First-principles data

Q: What does DFT-LDA give for Ti2ZnBr4 (C2/m) (on the lattice of Ti2HgBr4) (remark: doubtful: the gap is so narrow that the bands may be crossed or inverted)?
A: The calculated E_gap is 0.14 eV.

Q: What does GFN1-xTB (tight binding) give for B6P5As (Cm) (+1.12% shear strain between [001] and [010])?
A: The reciprocal of the direction-averaged inverse hole effective mass is 0.229 mₑ, the strain energy per atom is 0.667 meV/atom and the stress in shear is 1.571 GPa.

Task: estimate the DFT (PBEsol) result for Ta4VW (Pmmm).
Answer: electronic density of states near the Fermi level (within about 0.4 eV) 1.221 states/eV per atom

Q: What does MACE-MPA-0 (machine-learned potential) give for MgPtO3 (P6_322)?
A: The VRH shear modulus G is 49.93 GPa, the polycrystalline Young's modulus (Hill) is 131.6 GPa, the elastic stiffness constant C11 is 183.5 GPa, the elastic stiffness constant C12 is 74.44 GPa, the elastic stiffness constant C13 is 63.58 GPa and the elastic stiffness constant C33 is 345.0 GPa.

Task: estimate the GAM result for Ni7Pt2 (P-31m).
Answer: electronic density of states near the Fermi level (within about 0.2 eV) 1.782 states/eV per atom, spin polarization near the Fermi level -82.24 % and largest local spin magnetic moment μ_spin 0.788 μB

Q: What does PET-OMat-S+D3(BJ) (machine-learned potential) give for zincblende beryllium selenide (-1% biaxial strain in the (111) plane)?
A: The strain energy per atom is 2.074 meV/atom and the average in-plane stress (tensile positive) is -2.034 GPa.

Task: estimate the DFT (r2SCAN) result for CaSb2O4 (I4/mmm) (on the lattice of CaIn2O4).
Answer: electron effective mass 0.34 mₑ

Q: What does vdW-DF give for TiW2Al6 (C222) (at 12 GPa)?
A: The calculated E_gap is 0.00 eV.